DFT results

| formula | system | functional | average Er–C bond length [Å] | shortest C···H contact between neighbouring molecules [Å] | shortest intermolecular H···H distance [Å] | shortest intermolecular C···C distance [Å] |
|---|---|---|---|---|---|---|
| solid Er(C5H4SiMe3)3 (C5H4SiMe3 has SMILES C[Si](C)(C)c1cc[cH-]c1) | molecular crystal, space group Pbca, 8 formula units per primitive cell, an ordered model of a disordered crystal | rev-vdW-DF2 | 2.666 | 2.69 | 2.18 | 3.47 |